Calculations on ZrScRh10 (C2/m) with LAK (remark: doubtful: it includes the strain energy of another functional's geometry) yield an energy of mixing from ZrRh5 and ScRh5 in the Cmmm structure of 1.440 meV/atom.